We ran rev-vdW-DF2//r²SCAN+rVV10 on the etch step (*Si)GeBr3 + HCl(g) → *SiH + GeBr3Cl(g) (HCl breaking the last Ge-Si back bond) on Si(111), with one H on each top Si atom (1.15 nm² cell) (remark: r2SCAN+rVV10 missed its lab check on barriers) and found that its ΔE‡ relative to the adsorbed reactants is 2.32 eV, its transition-state energy minus the sum of the isolated reactant energies is 2.07 eV, its reverse activation energy relative to the adsorbed products is 2.02 eV and its effective barrier (largest energy rise from an earlier to a later state along the pathway, including desorption) is 2.32 eV.
When the reaction W(C2H5)Cl4* → W(C2H4)Cl4* + H* on W(110) is calculated with optB88-vdW//rev-vdW-DF2 (remark: this method puts whole depositions too far uphill), the reaction energy E_rxn, non-interacting separate adsorbates is -0.65 eV.
We ran r²SCAN on HSE06 geometries on Cu_Hf in HfZrO4 (Pc) (polar orthorhombic phase, Hf and Zr in alternate (001) planes, charge -2, spin 1/2, about C1 symmetry, nucleus: Cu with 5 O at 1.99 to 2.21 Å, part of the defect and with the most spin) (remark: not checked against measurements) and found that its ⁶³Cu NQCC (eQV_zz/h) is 107 MHz.
We ran DFT (r2SCAN) on O vacancy with 2 added F atoms near the amorphous Al2O3/amorphous InGaZnO4 interface (within non-crystalline InGaZnO4, 6.4 Å from interface no. 1) (remark: one site in one model; the defect moves or rebonds away from this site; a lower structure may be missing; includes a wider rearrangement of the stack; not checked against measurements) and found that its dissociation energy into 2 separate interstitial F atoms 6.3 Å into amorphous InGaZnO4 (positive if bound), Fermi level at the conduction band minimum of amorphous InGaZnO4 is 0.61 eV.
When the gas-phase dissociative electron attachment e⁻ + Mo(MeCp)(CO)2(NO) → Mo(MeCp)(CO)2 + NO⁻ is calculated with r²SCAN-D4//ωB97X-D3(BJ) (remark: not checked against measurements), the thermochemical threshold Eth(0 K) is 3.49 eV.
We ran LAK on YNiP (P63/mmc) (r²SCAN geometry) and found that its G/A (ballistic) across (0001) is 0.388 ×10¹⁵ S/m², its G/A (ballistic) across (10-10) is 0.489 ×10¹⁵ S/m², its G/A (ballistic) across (11-20) is 0.486 ×10¹⁵ S/m² and its G/A (ballistic) across (10-11) is 0.486 ×10¹⁵ S/m².
We ran optB88-vdW//rev-vdW-DF2 on the reaction Zr(Cp)* + H* → Zr* + CpH* on Si-terminated ZrSi2(021) (axes c < a < b) (remark: the same calculation in rev-vdW-DF2 missed its lab check; only an estimate, as no saddle converged) and found that its activation energy relative to the separately adsorbed reactants is 3.48 eV.
When SiBr2Cl adsorbed on Si-terminated tetragonal MoSi2(112) is calculated with rev-vdW-DF2 (remark: this method missed its lab check), the formation energy with HCl(g), SiH4(g), HBr(g) and H2(g) as reference species is -3.56 eV.
We ran rev-vdW-DF2 on the SiH2N(C(CH3)(NCH3))(CH3) adsorbate on Co–Si-terminated CoSi(100) (remark: this method missed its lab check) and found that its formation energy with CH4(g), NH3(g), SiH4(g) and H2(g) as reference species is 1.59 eV.
We ran ωB97M-V//ωB97X-D3(BJ) on the gas-phase dissociation Ti(NCO)(OMe)3⁺ → Ti(OMe)3⁺ + NCO (remark: not checked against measurements) and found that its dissociation energy (T = 0 K) is 1.63 eV.
We ran transition-state theory on ωB97M-V//r²SCAN+rVV10 on the reaction [C4H10O3Si]H* + Ru(EtCp)2 → [C4H10O3Si]Ru(EtCp)* + EtCpH (Ru(EtCp)2 = bis(ethylcyclopentadienyl)ruthenium) at a full inhibitor layer of butyltrihydroxysilane (bound by Si(nBu)(OH)3 → SiC4H11O3* + H*; 2.8 per nm²), less one molecule per cell, on methylated amorphous SiO2 as a model for SiOCH, with 2.8 Si–CH3 nm⁻² and 1.4 OH nm⁻² (in-plane cell area 1.45 nm², pressure of the gas 10 Pa) (remark: not checked against measurements; an unconfirmed saddle; one patch of a glass that a learned potential made; the separated products may be too high; the slab may have a lower form; with estimated vibrations) and found that its base-10 logarithm of the per-site net rate in s⁻¹ at 150 °C, assuming no competing reactions is -15.3, its base-10 logarithm of the per-site net rate in s⁻¹ at 250 °C, assuming no competing reactions is -11.6 and its base-10 logarithm of the per-site net rate in s⁻¹ at 350 °C, assuming no competing reactions is -9.6.
We ran PBE0-D4//rev-vdW-DF2 on solid In(C17H30N3)(Me)2 (C17H30N3 has SMILES C1CCC(N=C([N-]C2CCCCC2)N2CCCC2)CC1) (molecular crystal, space group Pbcn, 4 formula units per primitive cell, hypothetical packing copied from the Al analogue) (remark: the same calculation in rev-vdW-DF2 missed its lab check on differences between like compounds; the real compound may be bridged, and far less volatile) and found that its magnitude of the static lattice energy (vibrations neglected) is 125.6 kJ mol⁻¹, its molar enthalpy of sublimation at T = 298 K, taken as the electronic sublimation energy minus 2RT is 120.7 kJ mol⁻¹ and its D4 London dispersion contribution to the sublimation energy (no vibrations) is 150.4 kJ mol⁻¹.
When the reaction Mo(CO)5* + H2 → Mo(CO)4(H2)* + CO on AlN(0001), with NH2 on three in four of the top Al atoms and NH3 on the rest, carrying the product of Mo(CO)6 → Mo(CO)5* + CO (1.00 nm² cell, gas at 10 Pa) is calculated with transition-state theory on ωB97M-V//r²SCAN+rVV10 (remark: not checked against measurements; a lower path may exist; the ligand could probably leave far faster unaided; the polar slab has an unscreened field; the saddle may be that of another motion), the base-10 logarithm of the per-site net rate in s⁻¹ at 150 °C, assuming no competing reactions is -7.1, the base-10 logarithm of the per-site net rate in s⁻¹ at 250 °C, assuming no competing reactions is -4.3, the base-10 logarithm of the per-site net rate in s⁻¹ at 350 °C, assuming no competing reactions is -2.4 and the base-10 logarithm of the per-site net rate in s⁻¹ at 450 °C, assuming no competing reactions is -1.0.
When interstitial H near the interface of Si0.75Ge0.25 on Si(001) with the Si0.75Ge0.25 coherently strained (1.3 Å into the Si0.75Ge0.25 from interface 1, 2 Si neighbours at charge +1, 1 Si at charge -1) is calculated with hybrid DFT (HSE06) (remark: one site in one model; its depth differs with its charge; this method missed its lab check), the thermodynamic charge-state transition energy (+1/-1) from the valence band top of Si0.75Ge0.25 is 0.51 eV, the depth of the (+1/-1) level below the Si0.75Ge0.25 conduction band minimum is 0.40 eV, the ε(+1/-1) − E_VBM, Si is 0.77 eV and the distance of the (+1/-1) trap level below EC of Si is 0.35 eV.
We ran r²SCAN+rVV10 on polar orthorhombic (Pca21) ZrO2 with Ce on 12.5% of the cation sites, with the dopants filling adjacent cation planes in turn, normal to the polar phase's b axis (stress-free, Zr28Ce4O64 cell, uniform polarization reversal with oxygen crossing the cation planes, through Pbcm) and found that its average anion displacement relative to the cations is 0.773 Å and its Z* of an anion averaged over its travel is -2.03 e.
We ran optB88-vdW//rev-vdW-DF2 on AlBrI3 adsorbed on the (110) facet of Al3Ti with Al as the terminating layer (remark: the same calculation in rev-vdW-DF2 missed its lab check) and found that its formation energy taking Al(s), HBr(g), HI(g) and H2(g) as the reference states is -6.15 eV.
We ran hybrid DFT (HSE06) on interstitial N in bixbyite In2O3 (Ia-3) (in its lowest form at each charge) (remark: not checked against measurements) and found that its Ω_rel for q = +2 with EF at the valence-band maximum is 12.6 Å3 and its relaxation volume in charge state +2 with the Fermi level at the conduction band minimum is 24.5 Å3.
We ran TASK on a Si vacancy near the interface of pseudomorphic Si0.5Ge0.5 on Si(001) (2.0 Å into the Si from interface 1, at a site bonded to 4 Si) (remark: one site in one model; a nearby site is lower; a lower state of another sort isn't counted; the same calculation in HSE06 missed its lab check) and found that its U_eff = E(q+1) + E(q−1) − 2E(q) at q = +1 is 0.08 eV, its U_eff = E(q+1) + E(q−1) − 2E(q) at q = 0 is 0.60 eV and its U_eff = E(q+1) + E(q−1) − 2E(q) at q = -1 is -0.10 eV.
We ran B3LYP-D4/C-PCM on the second transition state in the aqueous cleavage of the Al-O bond of Al(OH)2(H2O)-OSi(OH)3 (a cluster model of a silicate of Al) by NH2OH (by its O) (3 further explicit waters, etchant at 1 mol/L, a path on which the metal first binds the new group; at this point: 2 H transfers) and found that its Al–O_LG distance (LG: leaving group) is 1.940 Å and its imaginary frequency magnitude is 302 1/cm.
When an ordered substitutional alloy with Y occupying 1/8 of the Ga sites in GaAs (F-43m) (electrically neutral F-43m cell of Ga7YAs8, tensile test along [111], fully relaxed apart from the imposed strain) is calculated with DFT (r2SCAN) (remark: not checked against measurements; earlier instabilities weren't tested), the ideal tensile strength (first maximum of the true stress) is 8.37 GPa, the engineering strain at the peak of the tensile stress–strain curve is 12.5 % and the change in ideal tensile strength relative to the pure host is -36.4 %.
We ran scalar-relativistic r²SCAN on a free pair of neutral gallium and yttrium atoms (spin treatment: unrestricted, state: lowest found) and found that its Nα − Nβ at R = 1.3 Å is 0.00, its Nα − Nβ at R = 1.4 Å is 0.00, its Nα − Nβ at R = 1.5 Å is 0.00, its Nα − Nβ at R = 1.6 Å is 0.00, its Nα − Nβ at R = 1.8 Å is 0.00 and its Nα − Nβ at R = 2 Å is 2.
When the reaction iPr-amd* → CH3CH(CH2)NC(CH3)NCH(CH3)CH3* + H* on Al/Co-terminated CoAl(110) (iPr-amd: N,N'-diisopropylacetamidinate) is calculated with harmonic transition-state theory on rev-vdW-DF2 (remark: this method missed its lab check on barriers; the program warned about an electronic state), the log10 k_fwd (s⁻¹) at 200 °C is 10.4, the log10 k_fwd (s⁻¹) at 300 °C is 10.9, the log10 k_fwd (s⁻¹) at 400 °C is 11.3 and the log10 of the site-normalized backward rate constant in s⁻¹ at unit coverages, 300 °C is 3.4.
When V_Ti in antiferrodistortive SrTiO3 (charge -3, spin 1/2, about C1 symmetry, nucleus: O with 2 Ti at 1.88 to 2.05 Å and 2 Sr at 2.58 to 2.60 Å, 2.79 Å from the atom with the most spin) is calculated with PBEsol on HSE06 geometries (remark: this charge is never the stable one; some of the distortion may be the host's own), the isotropic ¹⁷O HFCC is -1.66 MHz, the anisotropic ¹⁷O hyperfine coupling constant b (A∥ = a + 2b) is -4.13 MHz, the ¹⁷O CQ is -1.19 MHz and the Voronoi spin population of the atom is 0.023 electrons.
We ran ωB97M-V/C-PCM//B3LYP-D4 on the reaction HF + As(OH)2(OAs(OH)2) → AsF(OH)2 + As(OH)3 in aqueous solution (purely implicit solvation in pure water, undissociated molecules at 1 M) (remark: checked against only a few measurements) and found that its ΔrG(25 °C) is -33.1 kJ mol⁻¹.